First-principles data

crystal; space group; case; measured; functional; result
rhombohedral ordered AlP0.5As0.5; R3m; +3% strain applied along the [0001] axis; -; PET-MAD-S 1.6+D3(BJ) (machine-learned potential); "energy relative to the unstrained cell 8.035 meV/atom; uniaxial stress, positive in tension 4.025 GPa"
wurtzite AlN; P63mc; -; band gap = 6.2 eV (2H, 300 K); DFT-PBEsol; calculated band gap 3.97 eV